Crystal  Symmetry  Theory  Enthalpy of formation [eV atom⁻¹]
tetragonal ClO$_2$PbY  I4mm  r²SCAN  -2.54
rhombohedral Ni$_2$O$_6$ScY  R3  r²SCAN+U  -2.41
BeNH  P4/nmm  optB86b-vdW  -0.86
Li2Ni4AlSi  P4/mmm  r²SCAN  -0.43
trigonal AsCsHNa  P3m1  r²SCAN+rVV10  -0.47
rhombohedral CIn$_7$Nb$_2$  R3m  r²SCAN  -0.20
CsK4LiSb2  P63/mmc  r²SCAN+rVV10  -0.58
triclinic As$_2$GeO$_7$Si  P1  r²SCAN+rVV10  -1.87